Calculated properties

Task: estimate the r²SCAN result for intermetallic CoRh5Ir4 (P4/mmm, no. 123).
Answer: net magnetization 0.00 μ_B/atom

Q: What does r²SCAN give for CaTlH (P4/nmm)?
A: The partial DOS of Ca 3d states at E_F per eV and Ca atom is 0.20, the partial DOS of Tl 6s states at E_F per eV and Tl atom is 0.047, the partial DOS of Tl 6p states at E_F per eV and Tl atom is 0.45 and the partial DOS of H 1s states at E_F per eV and H atom is 0.017.

Task: estimate the r²SCAN result for Ca2NdBiO6 (R3).
Answer: cell volume per atom 14.9 Å³ per atom

Task: estimate the r²SCAN result for Sr2CaV2O8 (strontium calcium vanadium oxide) (R-3m, no. 166).
Answer: ⟨q_Bader⟩(Sr) 1.65 e, ⟨q_Bader⟩(Ca) 1.69 e, ⟨q_Bader⟩(V) 2.24 e and ⟨q_Bader⟩(O) -1.18 e

Task: estimate the r²SCAN+rVV10 result for CsMgInAs2 (C2/m).
Answer: splitting of the top two valence bands 0.00 eV

Q: What does r²SCAN give for Co2HfGa (P4/mmm)?
A: The unscreened free-carrier plasma energy ħω_p is 3.73 eV, the smallest principal Drude plasma energy ħω_p is 3.60 eV, the lowest plasmon energy ħω_pl is 17.62 eV, the total solar absorptance of an opaque surface is 52 %, the light transmittance τ_v of a 10 nm layer is 23 % and the width of the photon-energy range with hyperbolic dispersion is 0.00 eV.

Task: estimate the r²SCAN result for BaRhGe3 (barium rhodium germanide) (I4mm, no. 107).
Answer: interband part of Im ε(ω) at a photon energy of 3 eV 14 and interband part of Im ε(ω) at a photon energy of 5 eV 7.6

Task: estimate the r²SCAN result for B2 ScCu (Pm-3m).
Answer: bulk modulus B 96 GPa

Task: estimate the r²SCAN+rVV10 shifted to the HSE06 gap result for C10H16Ga2 (P2_1/c, no. 14).
Answer: refractive index n (λ → ∞) 1.79, electronic part of the relative permittivity (ε_el) 3.19, 589 nm refractive index 1.83, birefringence in the long-wavelength limit 0.133, birefringence Δn at 589 nm 0.151 and V-number 26

Q: What does r²SCAN give for intermetallic CoSn4 (Fdd2, no. 43)?
A: The ⟨q_Bader⟩(Co) is -0.57 e and the ⟨q_Bader⟩(Sn) is 0.14 e.

Task: estimate the r²SCAN result for Sc4RhIr3 (I4/mmm).
Answer: average QTAIM atomic volume of Sc 9.6 Å^3, average QTAIM atomic volume of Rh 21.4 Å^3 and average QTAIM atomic volume of Ir 24.3 Å^3

Q: What does r²SCAN give for intermetallic ZrWIr6 (P-6m2, no. 187)?
A: The enthalpy of formation is -0.59 eV/atom.